Simulation summary

r2SCAN predicts that a neutral N vacancy (next to 2 Nb) in YNbN2 (Pnma) (32-atom cell) has a density of electronic states g(E) within roughly 0.4 eV on either side of the Fermi level of 0.320 states/eV per atom.
PBEsol gives the (100) face of SnCuAg2Se4 (I-42m, No. 121) (thickness t = 14.2 Å) an E_surf of 0.54 J m⁻².
r2SCAN gives Se substituting for O (Se_O) (site 4 of 4) in FeNaSO4F (P-1, No. 2) (1 in every 16 substituted) a length of lattice vector a of 5.556 Å, a b-axis length of 5.511 Å, a lattice parameter c of 7.288 Å, an average distance from the dopant site to its nearest neighbor of 2.137 Å and a relative change in volume per atom of 5.333 %.
HSE06 predicts that Fe substituting for Sn (Fe_Sn) in SnGeSi2O8 (P2, No. 3) (1 in every 4 substituted) has a calculated largest energy gap near the Fermi level of 2.048 eV, a calculated occupied-unoccupied gap of 2.048 eV, a net spin magnetisation per cell of 4 μ_B and a maximum site-projected spin moment of 3.433 μ_B.
PBEsol+DMFT predicts that As substituting for N (As_N) in AuMn3N (Pm-3m, No. 221) (1 in every 8 substituted) (remark: not the ground state) has a highest long-lived on-site d-electron moment in the paramagnetic (PM) phase of 3.663 μ_B and a max. instantaneous d moment of 3.808 μ_B.
SOGGA gives a neutral I-on-Br antisite defect (I_Br) in a sheet of Bi2O2BrI (cell size N_atoms = 24) (remark: doubtful) a VBM depth below vacuum of 6.30 eV.
r2SCAN gives the (001) face of AlMnSi (P4/nmm, No. 129) (thickness t = 22.8 Å) (remark: doubtful) a work function of 4.79 eV.
LDA predicts that the (11-20) face of B5PAs3Sb (R3m, No. 160) (thickness t = 6.8 Å) has an electron affinity of 4.91 eV.
r2SCAN+rVV10 gives Cd substituting for Ni (Cd_Ni) in O1-NiO2 (Cd doping level: 16.7%) a net spin magnetisation per cell of 2 μ_B and a maximum site-projected spin moment of 0.279 μ_B.
r2SCAN predicts that CoFeAs (P-62m, No. 189) has a density of electronic states g(E) within roughly 0.4 eV on either side of the Fermi level of 0.669 states/eV per atom, a spin polarisation in the vicinity of the Fermi level of -33.96 % and a maximum site-projected spin moment of 2.823 μ_B.
PBEsol predicts that Cl substituting for C (Cl_C) in In2Ni6C (P4/mmm, No. 123) (1 in every 4 substituted) has a density of electronic states g(E) within roughly 0.4 eV on either side of the Fermi level of 0.752 states/eV per atom.
DD-RSH-CAM gives a neutral Al vacancy (V_Al) (next to 2 As and 2 P) in Al2B4PAs5 (Cm, No. 8) (cell size N_atoms = 36) (remark: doubtful) a net spin magnetisation per cell of 0.000 μ_B and a maximum site-projected spin moment of 0.000 μ_B.
r2SCAN predicts that a neutral Mn-on-Co antisite defect (Mn_Co) in CoMnNbHf (F-43m, No. 216) (cell size N_atoms = 32) has a density of electronic states g(E) within roughly 0.4 eV on either side of the Fermi level of 0.513 states/eV per atom, a spin polarisation in the vicinity of the Fermi level of 43.43 %, a net spin magnetisation per cell of 7.394 μ_B and a maximum site-projected spin moment of 1.505 μ_B.
CAM-B3LYP gives Cs2IBr3 (Cm, No. 8) a Voigt–Reuss–Hill shear modulus of 2.09 GPa, a Hill Young's modulus EH of 5.65 GPa, a maximum phonon frequency at Γ (simulation cell) of 211.4 cm⁻¹, a Poisson's ratio (Voigt–Reuss–Hill average) of 0.349, a polycrystalline longitudinal sound velocity of 1.659 km/s and a transverse elastic wave velocity in the polycrystal of 0.799 km/s.
r2SCAN gives a neutral Pd vacancy (V_Pd) in Al3PdCo2 (P4/mmm, No. 123) (cell size N_atoms = 24) (remark: doubtful: the result may have an error that comes from the set-up or the analysis) a mean outward relaxation of the nearest neighbours around the defect of -0.017 Å.
r2SCAN predicts that a neutral Ge interstitial (Ge_i) in Ba2GeO2Te2 (P21/m, No. 11) (cell size N_atoms = 28) has a maximum atomic displacement in the host lattice of 0.498 Å.
rVV10 gives Sn2ZrS6 (P-31m, No. 162) an incompressibility of 34 GPa.
r2SCAN predicts that a neutral Au-on-Ag antisite defect (Au_Ag) in Ag2Au10Ca (P-1, No. 2) (cell size N_atoms = 26) has a density of electronic states g(E) within roughly 0.4 eV on either side of the Fermi level of 0.234 states/eV per atom.
r2SCAN gives S substituting for Te (S_Te) (site 3 of 3) in Zr2HfSe3Te3 (P3m1, No. 156) (1 in every 12 substituted) (remark: doubtful: it includes the strain energy of another functional's geometry) an energy of substitution of -1.22 eV.
HSE06 predicts that the (001) face of AgSbS2 (P2/c, No. 13) (thickness t = 5.4 Å) has an E_surf of 0.12 J m⁻².
r2SCAN+rVV10 predicts that InCrBF6 (P1) has an enthalpy of formation of -2.64 eV per atom.
r2SCAN+D3(BJ)-ATM+SOC gives a neutral N vacancy (V_N) (site 3 of 4) in W3TaN4 (Pmm2, No. 25) (cell size N_atoms = 32) a density of electronic states g(E) within roughly 0.4 eV on either side of the Fermi level of 0.405 states/eV per atom.
HSE06+D3 gives a sheet of Bi2SSe2 (R3m, No. 160) (layer count 2) an average distance from each atom to its closest neighbor of 2.836 Å, a z_max − z_min of the atomic positions of 16.59 Å and an average spacing between adjacent layers of 9.755 Å.
MACE-MPA-0 (machine-learned potential) gives FeNbTa2Zr2 (C2/m, No. 12) a Voigt–Reuss–Hill shear modulus of 51.48 GPa, a Hill Young's modulus EH of 137.9 GPa, a maximum phonon frequency at Γ (simulation cell) of 156.5 cm⁻¹, an E_mix (ref. Zr2Nb3Fe and Zr2Ta3Fe, both R-3m) of 1.678 meV/atom, a Poisson's ratio (Voigt–Reuss–Hill average) of 0.339 and a polycrystalline longitudinal sound velocity of 4.522 km/s.
rVV10 predicts that a neutral S vacancy (V_S) (site 1 of 6) in SnTiHfS6 (P3m1, No. 156) (cell size N_atoms = 36) has a calculated occupied-unoccupied gap of 0.000 eV.
HSEsol gives a (010) film of Ba2InPbP (about 10 Å thick (on the ordered crystal's own axes), with Al for the outermost In) an electron affinity of 2.80 eV.
r2SCAN gives CdZnCu2Pt4Sc8 (P2/m, No. 10) an enthalpy of formation of -0.86 eV per atom.
r2SCAN predicts that In2Ti4CO (P-3m1, No. 164) has a length of lattice vector a of 3.104 Å and a lattice parameter c of 14.09 Å.
HSE06 predicts that a neutral Zr-on-Hf antisite defect (Zr_Hf) (site 1 of 2) in ZrHf3O8 (P-42m, No. 111) (cell size N_atoms = 24) has a mean outward relaxation of the nearest neighbours around the defect of 0.005 Å and a maximum atomic displacement in the host lattice of 0.006 Å.
PBEsol gives a neutral Br vacancy (V_Br) in a sheet of Ac2SiBr2 (cell size N_atoms = 35) (remark: doubtful) a net spin magnetisation per cell of 0.452 μ_B and a maximum site-projected spin moment of 0.011 μ_B.
r2SCAN predicts that the (0001) surface of NbCo3 (R-3m) (20.5 Å film) has a density of electronic states g(E) within roughly 0.2 eV on either side of the Fermi level of 0.511 states/eV per atom, a spin polarisation in the vicinity of the Fermi level of -61.31 % and a maximum site-projected spin moment of 1.459 μ_B.
PBEsol predicts that the (100) face of InAg2Mg2 (P4/mbm, No. 127) (thickness t = 3.8 Å) has a calculated bandgap energy of 0.00 eV.